DFT results

orthorhombic strontium fluoroberyllate in Pnma, No. 62
functional: DFT-r2SCAN
formation energy: -3.92 eV per atom

rhombohedral AcMg3Sb3 in R-3, No. 148
functional: r2SCAN+rVV10
formation energy: -0.79 eV per atom